Formula & Symmetry & Case & Functional & Density [g/cm^3] & Cohesion energy [eV/atom] & Total DOS at the Fermi energy [per eV per atom] \\
\hline
RuNbO$_4$ & #12 & no spin & DFT-r2SCAN & 6.43 & 6.04 & 0.563 \\